Calculated properties

Task: estimate the DFT (PBEsol) result for rhombohedral Na2Mn3VO8 [#166].
Answer: volume 10.7 Å³/atom

Task: estimate the DFT (PBE) result for Pt4Ge3Si3 [P-6m2] (+1% uniaxial strain along [11-20]).
Answer: lattice constant c 12.35 Å, density 10.36 g/cm³, mean distance to the nearest neighbour 2.527 Å, shortest distance from Pt to its first shell of neighbours 2.477 Å, longest distance from Pt to its first shell of neighbours 2.788 Å and mean transverse strain -0.421 %

Task: estimate the DFT (PBE) result for orthorhombic YZnPb [#74].
Answer: density of states within about 0.2 eV of the Fermi level 0.723 states/eV per atom

Q: What does DFT (PBE) give for monoclinic GeSi2N4 [#6] (under biaxial strain of +1.6% in the (001) plane)?
A: The mean electron effective mass is 0.39 m_e.

Q: What does GW (G₀W₀@PBE) give for trigonal ordered Sc0.5Al0.5N [#156]?
A: The calculated band gap is 4.22 eV.

Q: What does r²SCAN+rVV10 give for HfSn2GeO8 [Pm]?
A: The shear modulus (Hill average) is 46.52 GPa, the Young's modulus (Hill average) is 128.7 GPa, the Poisson's ratio (Hill average) is 0.383, the longitudinal speed of sound in a polycrystal is 6.080 km/s and the transverse speed of sound in a polycrystal is 2.649 km/s.

Q: What does MACE-MPA-0+D3(BJ) (machine-learned potential) give for trigonal TiSnS3Se [#156] ((0001)-plane biaxial strain: +2.4%, cell clamped out of plane)?
A: The lowest optical phonon at the zone centre (negative if imaginary) is 27.00 cm⁻¹.

Task: estimate the CHGNet 0.3.0 (machine-learned potential) result for NaAg3Li4S4 [P-43m].
Answer: volume 18.6 Å³/atom